crystal; theory; distance to the nearest Os atom (at the step's foot) [Å]; Bader charge (at the step's foot) [e]; magnitude of its Hirshfeld spin moment (at the step's foot) [μB]
single antimony adatom at an A-type step, with its square microfacet, on Os(0001); r²SCAN+rVV10; 2.79; 0.24; 0.00